{"compound": "ZrPtS3Te", "space_group": "P3m1", "system": "on the lattice of ZrHfS3Te", "method": "rVV10", "remark": "without LO-TO splitting", "highest optical phonon frequency at Γ [1/cm]": 303}
{"compound": "SnPbSi2CGe3", "space_group": "Cm", "method": "HISS", "volume [A^3/atom]": 21.5}
{"compound": "Cd4HgSe5 (cadmium mercury selenide)", "space_group": "I-4, no. 82", "method": "Stillinger-Weber (force field)", "remark": "without LO-TO splitting", "highest optical phonon frequency at Γ [1/cm]": 254}
{"compound": "PdKRbBr3Cl", "space_group": "Pm, no. 6", "method": "hybrid DFT (HSE06)", "average distance from Br to the nearest atom [Å]": 2.444, "average distance from Cl to the nearest atom [Å]": 2.330}